compound & symmetry & system & functional & remark & result \\
\hline
abstraction reaction ZrF4 + H → ZrF3 + HF in the gas phase & - & - & PBE0-D3(BJ)//ωB97X-D3(BJ) & the same calculation in ωB97M-V missed its lab check on activation energies; the saddle lies below the separated products & ΔH‡ (298 K, doublet path, vs. separated reactants) 81.9 kJ/mol \\
Cl replacing O in the Mo(110) / a-SiO2 / Mo(110) stack with 1.8 O atoms per nm² in excess & - & 2.0 Å from the electrode's outer plane at interface 1, at a site bonded to 2 Mo + 1 Si, 8.9×10¹³ per cm² & r²SCAN & one site in one model; the defect moves or rebonds away from this site; includes another atom's leaving its site & electrons donated by the defect to the electrode (Bader) -0.66; nearest-neighbour distance of the Cl atom (Cl–Mo) 2.44 angstrom; net Bader charge of the Cl atom -0.60 e \\
loss of one H atom from adsorbed CHOH to the Al/Ni-terminated NiAl(110) surface, leaving HCO* and H* & - & - & r2SCAN+rVV10//rev-vdW-DF2 & not checked against measurements & reaction energy for separately adsorbed reactants and products -0.65 eV \\
β-Si3N4 & No. 176 & Rh_i center, net spin 0 μB at charge -1 and 1 μB at charge -2 & r²SCAN & one charge is never the lowest (negative U) & total mass-weighted distortion ΔQ (-1/-2) 2.13 amu^½ Å; largest atom displacement on changing charge state, -1/-2 0.17 angstrom \\
Pca2_1 HfO2 (100) slab in vacuum (8 cation layers) & - & polar axis c, in-plane lattice relaxed, with areas as cut, bare & r2SCAN+rVV10 & not checked against measurements & layer-averaged bond length for cation layer 1 (layer 1 outermost, both faces averaged) 2.045 angstrom; layer-averaged bond length for cation layer 2 (layer 1 outermost, both faces averaged) 2.109 angstrom; layer-averaged bond length for cation layer 3 (layer 1 outermost, both faces averaged) 2.120 angstrom; layer-averaged bond length for cation layer 4 (layer 1 outermost, both faces averaged) 2.125 angstrom \\
polar orthorhombic ZrO2 (space group Pca2_1) with compensating V_O on 3.12% of O sites and Sr on 6.25% of cation sites, the dopants filling adjacent cation planes normal to the b axis in turn & - & stress-free, Zr30Sr2O62 cell, lowest unconstrained path found for polarization reversal in 32 formula units & HSE06 on r2SCAN+rVV10 geometries & - & calculated band gap E_g (at the transition state) 5.04 eV \\
SnS2/Ga2Se3 heterobilayer with polar α-In2Se3-type Ga2Se3 & - & 1×1 on 1×1 cells, the polar layer strained to fit, the polar layer's dipole away from SnS2, which lies on its sixfold side & rev-vdW-DF2 & not checked against measurements & valence band offset (VBO) of SnS2 measured upward from the polar layer's valence band edge -0.955 eV; top of the SnS2 valence band referred to the vacuum level under the polar layer -5.666 eV; CBO (SnS2 CBM minus polar-layer CBM) -0.413 eV; E_CBM(SnS2) − E_vac(below the polar layer) -4.182 eV \\
amorphous InGaZnO4 quenched at 3 K/ps & - & Zn atom (bonded to 4 O at 1.90 to 2.07 Å), defect-free, quenched sample 4 & r²SCAN & such values missed their lab check; a learned potential made the glass & C_Q (e²qQ/h) of ⁶⁷Zn -21.9 MHz; η (EFG) 0.25 \\
Cl-doped stepped Ru(10-15) (one dopant atom on the Ru site 2.3 Å below the surface) & - & - & r2SCAN+rVV10 on rescaled rev-vdW-DF2 geometries & the same calculation in rev-vdW-DF2 missed its lab check on pure metals; metastable, as the impurity lies over 1 eV lower away from the site & E_sub (Cl from HCl(g) − ½H2(g), Ru to Ru(s)) 4.30 eV; seg. energy (ref. like site at depth 3.9 Å, negative favors this site) -0.16 eV \\
organosilicate glass (SiCOH) with one methyl group to three Si (modelled as Si30C10O55H30) & - & reaction Si-CH3 + NH3 → Si-NH2 + CH4 of one molecule with one Si-CH3 bond, at one 1.84 Å bond picked for a low transition state, with the attacked Si bonded to 3 O and 1 C, and the leaving C to 3 H and 1 Si at angles of 107°, 113° and 114° to the bond, at the transition state & r2SCAN+rVV10 & the glass is a bond-switching model & Bader effective charge of the Si being attacked 3.19 e; Bader charge q(C) of the leaving atom -0.52 e; Bader charge of the nitrogen from the molecule -1.52 e; Bader effective charge of the H atom that undergoes transfer 0.45 e \\
CNH2_ads → CNH_ads + H_ads on silicon-terminated NiSi2(111) & - & - & rev-vdW-DF2 & not checked against measurements & reaction energy for separately adsorbed reactants and products -0.16 eV \\
clean germanium-terminated silicon (001) surface, 2×1 & - & reaction Pb (adatom) + Ge (top layer) → Pb (top layer) + Ge (adatom) (an adatom's exchange into the top layer), 2.36 nm² cell & r2SCAN+rVV10 & - & ZPE correction to the reaction energy 0.00 eV \\
Ta & Im-3m & Ru on Ta's site at the 1/2⟨111⟩ edge dislocation, Burgers vector 1/2⟨111⟩, line along ⟨112⟩, glide plane (110), one defect per 8.0 Å of line & GGA-PBEsol & - & nearest-neighbor distance of Ru at the dislocation core 2.49 angstrom; Loewdin partial charge of the ruthenium atom at the dislocation core 0.17 e; distance r from the core center, most stable site 1.9 angstrom; Voronoi excess volume of its most favourable core site before segregation -3.3 % \\
organosilicate glass (SiCOH) with CH3/Si = 2/3 (Si27C18O45H54 model) & - & reaction Si-CH3 + H2O → Si-OH + CH4 of one molecule with one Si-CH3 bond, at one 1.83 Å bond picked for a low transition state, with the attacked Si bonded to 3 O and 1 C, and the leaving C to 3 H and 1 Si at angles of 111°, 111° and 111° to the bond & transition-state theory on r2SCAN+rVV10 & not checked against measurements; the glass is a bond-switching model; no tunnelling or back reaction & log10 prefactor (s⁻¹, incl. ZPE term, 25 °C) 13.1; log₁₀ k (k in s⁻¹, from the reactant complex, 400 °C) -2.7; log10 per-bond rate (s⁻¹, equilibrated with 1 bar of gas, 400 °C) -7.0; log10 prefactor (s⁻¹, incl. ZPE term, 400 °C) 11.9; log₁₀ k (k in s⁻¹, from the reactant complex, 900 °C) 3.2; log10 per-bond rate (s⁻¹, equilibrated with 1 bar of gas, 900 °C) -2.0 \\
aqueous conversion of [TeO(C2O4)(OH)3]⁻ (distorted octahedral, singlet, ligand bound by 2 carboxyl O) to [Te(C2O4)(OH)5]⁻ (octahedral, singlet, ligand bound by 1 carboxyl O) & - & balanced by liquid water; ligand, in any protonation state: oxalate & PBE0-D3(BJ)/SMD//B3LYP-D4 with no outer waters & not checked against measurements & standard Gibbs energy change (ΔG°, 25 °C) 13.5 kJ/mol \\
α-AlF3(01-12), five-coordinated site & - & ligand transfer F* + SiHCl(CH3)2 → Cl* + SiHF(CH3)2, which hands Cl to a top Al atom (originally bonded to 5 F), 1.92 nm² cell & transition-state theory on r2SCAN+rVV10 & this method missed its lab check on barriers; the products lie above the transition state & log10 of the gas-surface reaction rate per open site in s⁻¹ at 1 Torr and 250 °C, gas phase as the initial state 4.2; log10 of the gas-surface reaction rate per open site in s⁻¹ at 1 Torr and 350 °C, gas phase as the initial state 3.5; common logarithm of the elementary-step rate constant in s⁻¹ at 150 °C, referenced to the adsorbed state 5.1; common logarithm of the elementary-step rate constant in s⁻¹ at 250 °C, referenced to the adsorbed state 6.4; common logarithm of the elementary-step rate constant in s⁻¹ at 350 °C, referenced to the adsorbed state 7.3 \\
InAs & - & Ti_In center, charge +1, no free-carrier scattering, 1e20 defects/cm³ & r2SCAN + T-matrix and Boltzmann transport & this method missed its lab check on dopants that give free carriers; the defect's scattering is probably a little low; the host's gap nearly or wholly closes in this functional & mode-averaged phonon-defect scattering rate at 0.5 THz with only the interatomic force constants (IFCs) perturbed 0.093 ns⁻¹; mode-averaged phonon-defect scattering rate at 1 THz with only the interatomic force constants (IFCs) perturbed 3.1 ns⁻¹; mode-averaged phonon-defect scattering rate at 1.5 THz with only the interatomic force constants (IFCs) perturbed 23 ns⁻¹; mode-averaged phonon-defect scattering rate at 2 THz with only the interatomic force constants (IFCs) perturbed 52 ns⁻¹ \\
AlN & - & Ta_Al center & DD-RSH-CAM & - & distance between Ta and its nearest neighbor N in the -1 charge state 2.07 angstrom; Ta displacement from the ideal lattice site, charge state -1 0.25 angstrom \\
amorphous In-Ga oxide (In:Ga = 1:1) & - & O atom (bonded to 2 In and 1 Ga; 3.80 Å from the defect) at interstitial H (charge -1; as H on metal; nearest metals Ga at 1.6 Å, Ga at 2.0 Å, Ga at 2.8 Å, In at 3.2 Å and In at 3.2 Å) & HSE06 on r2SCAN geometries & such values missed their lab check; a learned potential made the glass; usually not the lowest form at this charge & ¹⁷O quadrupole coupling constant (C_Q) 5.19 MHz \\
SiC & F-43m & S on C's site at the extrinsic stacking fault on (111), charge 0 & HSE06 on r2SCAN geometries & not checked against measurements; the cell has little or no gap; the charge may not stay on the guest & segregation energy at the site closest to the fault plane (negative = bound) 0.826 eV; segregation energy at the lowest-energy site near the fault (negative = bound) 0.546 eV \\
Ti2AlN & No. 194 & Co_N center & r²SCAN & not checked against measurements & solution energy of Co relative to bulk Co and N2 7.40 eV \\
the gas-phase dissociative electron attachment e⁻ + CFBr3 → CFBr2 + Br⁻ & - & - & r2SCAN-D4//ωB97X-D3(BJ) & not checked against measurements & thermodynamic energy threshold E_thr at 0 K -0.95 eV \\
amorphous oxide of Ga and Zn in the atomic ratio 1:1 & - & Ga atom (bonded to 4 O; 3.24 Å from the defect) at an O vacancy holding one H (charge +1; as H on metal; the missing O was bonded to 1 Ga and 3 Zn; nearest metals Zn at 1.7 Å, Zn at 1.8 Å, Zn at 2.6 Å, Ga at 3.2 Å and Ga at 3.2 Å) & r²SCAN & such values missed their lab check; a learned potential made the glass; includes a lasting rearrangement of the glass & NQCC C_Q for Ga-71 18.9 MHz; η (EFG) 0.88 \\
a free-standing (100) film of 8 cation layers cut from tetragonal (P42/nmc) ZrO2 & - & indexed on a 3.6 × 3.6 × 5.2 Å cell, with 1 × (O replaced by 2 Cl) on each face per 37 Å² cell & LDA on r2SCAN+rVV10 geometries & not checked against measurements; rough, as the bare film leaves this phase & reaction energy relative to the bare film per O replaced by 2 Cl, consuming HCl and releasing H2O (negative if favorable) -2.035 eV \\